DFT results

Calculations on TaWMo₄CuIr [Pmm2, #25] ((010) plane strained biaxially by +2%) with r²SCAN+SOC yield a calculated energy gap of 0.0 eV.